Calculated properties

- the reaction Ru(tmm)(CO)2* → Ru(CO)2* + tmm* on Ru/Si-terminated CsCl-type RuSi(110), tmm: trimethylenemethane: optB88-vdW//rev-vdW-DF2 (remark: this method puts whole depositions too far uphill) reaction energy with each species adsorbed separately 0.11 eV
- amorphous phase of SiO2, reaction Si-O + HBr → Si-Br + H-O of one molecule with one Si-O bond, at one 1.63 Å bond picked for a low transition state, with the attacked Si bonded to 4 O, and the leaving O to 2 Si at an angle of 122° to the bond: r2SCAN on r2SCAN+rVV10 geometries (remark: the same calculation in r2SCAN+rVV10 missed its lab check on reaction energies; a learned potential made the glass) E(product) − E(empty glass) − E(free molecule) 0.77 eV